DFT results

compound & symmetry & method & result \\
\hline
zircon-type LuPO4 & I41/amd & r2SCAN + spin-orbit coupling & VB spin splitting 0.00 meV; k-linear spin-splitting coefficient of the valence band 0.00 eV Å; conduction band spin-splitting energy 0.00 meV; linear spin-splitting coefficient of the conduction band 0.00 eV Å \\
MgF2 & I41/amd & r2SCAN + spin-orbit coupling & VB spin splitting 0.00 meV; k-linear spin-splitting coefficient of the valence band 0.00 eV Å; conduction band spin-splitting energy 0.00 meV; linear spin-splitting coefficient of the conduction band 0.00 eV Å \\
Ce$_{3}$BaK$_{2}$O$_{8}$ & R3m & r2SCAN + spin-orbit coupling & VB spin splitting 4 meV; conduction band spin-splitting energy 0.00 meV \\
Al$_{12}$SrO$_{19}$ & P6$_{3}$/mmc & r2SCAN + spin-orbit coupling & VB spin splitting 0.00 meV; k-linear spin-splitting coefficient of the valence band 0.00 eV Å; conduction band spin-splitting energy 0.00 meV; linear spin-splitting coefficient of the conduction band 0.00 eV Å \\
As$_{2}$TeSe$_{2}$ & R3m & r2SCAN + spin-orbit coupling & VB spin splitting 20 meV; conduction band spin-splitting energy 59 meV; linear spin-splitting coefficient of the conduction band 1.8 eV Å \\
CaCs$_{2}$Br$_{4}$ & I4/mmm & r2SCAN + spin-orbit coupling & VB spin splitting 0.00 meV; k-linear spin-splitting coefficient of the valence band 0.00 eV Å; conduction band spin-splitting energy 0.00 meV; linear spin-splitting coefficient of the conduction band 0.00 eV Å \\
Cs2KPaSe4 & P2/m & r2SCAN + spin-orbit coupling & VB spin splitting 0.00 meV; k-linear spin-splitting coefficient of the valence band 0.00 eV Å; conduction band spin-splitting energy 0.00 meV; linear spin-splitting coefficient of the conduction band 0.00 eV Å \\
PtI2Cl2 & Cmmm & r2SCAN + spin-orbit coupling & VB spin splitting 0.00 meV; k-linear spin-splitting coefficient of the valence band 0.00 eV Å; conduction band spin-splitting energy 0.00 meV; linear spin-splitting coefficient of the conduction band 0.00 eV Å \\
AgLaO$_{12}$P$_{4}$ & P2$_{1}$/c & r2SCAN + spin-orbit coupling & VB spin splitting 0.00 meV; k-linear spin-splitting coefficient of the valence band 0.00 eV Å; conduction band spin-splitting energy 0.00 meV; linear spin-splitting coefficient of the conduction band 0.00 eV Å \\
RbAlP2S7 & C2 & r2SCAN + spin-orbit coupling & VB spin splitting 1 meV; conduction band spin-splitting energy 4 meV \\
ZrK$_{4}$Te$_{4}$ & P4$_{2}$/nmc & r2SCAN + spin-orbit coupling & VB spin splitting 0.00 meV; k-linear spin-splitting coefficient of the valence band 0.00 eV Å; conduction band spin-splitting energy 0.00 meV; linear spin-splitting coefficient of the conduction band 0.00 eV Å \\
Cs2CeI4Cl2 & C2/m & r2SCAN + spin-orbit coupling & VB spin splitting 0.00 meV; k-linear spin-splitting coefficient of the valence band 0.00 eV Å; conduction band spin-splitting energy 0.00 meV; linear spin-splitting coefficient of the conduction band 0.00 eV Å \\
PbBiF7 & P21 & r2SCAN + spin-orbit coupling & VB spin splitting 0.00 meV; k-linear spin-splitting coefficient of the valence band 0.07 eV Å; conduction band spin-splitting energy 79 meV; linear spin-splitting coefficient of the conduction band 0.42 eV Å \\
CoSb$_{3}$ skutterudite & - & r2SCAN + spin-orbit coupling & VB spin splitting 0.00 meV; k-linear spin-splitting coefficient of the valence band 0.00 eV Å; conduction band spin-splitting energy 0.00 meV; linear spin-splitting coefficient of the conduction band 0.00 eV Å \\
C$_{13}$H$_{15}$F$_{5}$OZn & P-1 & r2SCAN + spin-orbit coupling & VB spin splitting 0.00 meV; k-linear spin-splitting coefficient of the valence band 0.00 eV Å; conduction band spin-splitting energy 0.00 meV; linear spin-splitting coefficient of the conduction band 0.00 eV Å \\
BaIn2Te2S2 & Cccm & r2SCAN + spin-orbit coupling & VB spin splitting 0.00 meV; k-linear spin-splitting coefficient of the valence band 0.00 eV Å; conduction band spin-splitting energy 0.00 meV; linear spin-splitting coefficient of the conduction band 0.00 eV Å \\
ordered K$_{0.75}$Na$_{0.25}$Si & P2$_{1}$/c & r2SCAN + spin-orbit coupling & VB spin splitting 0.00 meV; k-linear spin-splitting coefficient of the valence band 0.00 eV Å; conduction band spin-splitting energy 0.00 meV; linear spin-splitting coefficient of the conduction band 0.00 eV Å \\
C12H8Cl6O2 & P-1 & r2SCAN + spin-orbit coupling & VB spin splitting 0.00 meV; k-linear spin-splitting coefficient of the valence band 0.00 eV Å; conduction band spin-splitting energy 0.00 meV; linear spin-splitting coefficient of the conduction band 0.00 eV Å \\
PtSe$_{2}$ & Pbca & r2SCAN + spin-orbit coupling & VB spin splitting 0.00 meV; k-linear spin-splitting coefficient of the valence band 0.00 eV Å; conduction band spin-splitting energy 0.00 meV; linear spin-splitting coefficient of the conduction band 0.00 eV Å \\
NaSc3(H2PO3)6(HPO3)2 & P-1 & r2SCAN + spin-orbit coupling & VB spin splitting 0.00 meV; k-linear spin-splitting coefficient of the valence band 0.00 eV Å; conduction band spin-splitting energy 0.00 meV; linear spin-splitting coefficient of the conduction band 0.00 eV Å \\
Al$_{2}$CaO$_{4}$ & P2$_{1}$/m & r2SCAN + spin-orbit coupling & VB spin splitting 0.00 meV; k-linear spin-splitting coefficient of the valence band 0.00 eV Å; conduction band spin-splitting energy 0.00 meV; linear spin-splitting coefficient of the conduction band 0.00 eV Å \\
ScAlB$_{2}$O$_{6}$ & R-3 & r2SCAN + spin-orbit coupling & VB spin splitting 0.00 meV; k-linear spin-splitting coefficient of the valence band 0.00 eV Å; conduction band spin-splitting energy 0.00 meV; linear spin-splitting coefficient of the conduction band 0.00 eV Å \\
ordered Ga$_{0.75}$Al$_{0.25}$Se & P6$_{3}$mc & r2SCAN + spin-orbit coupling & VB spin splitting 0.00 meV; conduction band spin-splitting energy 0.00 meV; linear spin-splitting coefficient of the conduction band 0.07 eV Å \\
K2Be3Se4 & P2/c & r2SCAN + spin-orbit coupling & VB spin splitting 0.00 meV; k-linear spin-splitting coefficient of the valence band 0.00 eV Å; conduction band spin-splitting energy 0.00 meV; linear spin-splitting coefficient of the conduction band 0.00 eV Å \\